Li8SnPbO8 (space group Amm2) by evGW0@PBEsol -> calculated band gap 4.1 eV
NaCrS2 (space group P-3m1, no. 164) by HISS -> calculated band gap 2.9 eV